DFT results

Ni2La3Si4 [C2/m]
functional: r²SCAN
C46: 5.0 GPa

V2Nb5 [I4/mmm]
functional: r²SCAN
C11: 214 GPa
C12: 120 GPa
C13: 103 GPa
C33: 236 GPa
C44: 20.8 GPa
C66: 25.2 GPa

ScCoZn2 [Cmcm]
functional: r²SCAN
C44: 52.6 GPa
C55: 95.0 GPa
C66: 39.7 GPa

Pd8BiSb2 [P-1]
functional: r²SCAN
C11: 188 GPa
C12: 127 GPa
C13: 116 GPa
C22: 162 GPa
C23: 122 GPa
C33: 208 GPa

Ti13Mg5O30 [Cm]
functional: r2SCAN+U
C44: 87.5 GPa
C55: 63.5 GPa
C66: 82.5 GPa
C15: -8.1 GPa
C25: 6.7 GPa
C35: 17.1 GPa

VB2F8 [C2/m]
functional: r2SCAN+U+rVV10
C46: -4.8 GPa

CeCsS2F [P21/m]
functional: r2SCAN+rVV10
C46: 2.8 GPa

La6MgIn5 [Cmmm]
functional: r²SCAN
C11: 93.3 GPa
C12: 12.3 GPa
C13: 42.1 GPa
C22: 91.3 GPa
C23: 40.5 GPa
C33: 62.0 GPa